First-principles data

Formula; System; Method; Remark; ¹⁷O QCC (C_Q) [MHz]; ηQ
InGaZnO4 in the amorphous state; "O atom (bonded to 1 In and 2 Ga; 2.89 Å from the defect) at interstitial H (charge -1; as a hydroxyl; nearest metals Ga at 2.5 Å, Zn at 2.7 Å, In at 3.0 Å, In at 3.2 Å and Zn at 3.6 Å)"; r2SCAN; "such values missed their lab check; a learned potential made the glass; metals trap two of the electrons, and in HSE06 such forms are almost never as stable as charge +1; includes a lasting rearrangement of the glass"; 5.03; 0.12